Simulation summary

Task: estimate the HSE result for hexagonal Nb2CuAg3 in P-6m2.
Answer: DOS near E_F (about ±0.4 eV) 0.279 states/eV per atom, Hill-averaged shear modulus G_H 68.47 GPa, Hill Young's modulus E_H 176.6 GPa, largest normal-mode wavenumber at the simulation cell's Brillouin-zone center 232.0 cm⁻¹, ΔH_mix relative to NbCu2 (P6/mmm) and NbAg2 (P6/mmm) 27.60 meV per atom and ν_VRH 0.289

Q: What does r²SCAN give for orthorhombic Y2Ag3Pt3P2 in Fmm2?
A: The DOS near E_F (about ±0.4 eV) is 0.370 states/eV per atom, the largest normal-mode wavenumber at the simulation cell's Brillouin-zone center is 362.9 cm⁻¹ and the ΔH_mix relative to YPt3P (P4mm) and YAg3P (P4mm) is 96.47 meV per atom.

Q: What does GGA-PBEsol give for trigonal In4Al2N5Sb in P3m1 (remark: doubtful)?
A: The DOS near E_F (about ±0.4 eV) is 0.157 states/eV per atom.

Q: What does DFT-LDA give for monoclinic Nb3WS8 in C2/m?
A: The DOS near E_F (about ±0.4 eV) is 0.509 states/eV per atom.